| Crystal | System | Functional | Remark | Nearest-neighbour distance of O [Å] | CN of O |
|---|---|---|---|---|---|
| single O atom inserted into amorphous TaB2 | mean over cells, at the highest saddle of the easiest endless path | r2SCAN meta-GGA | a learned potential made the glass | 1.75 | 3.3 |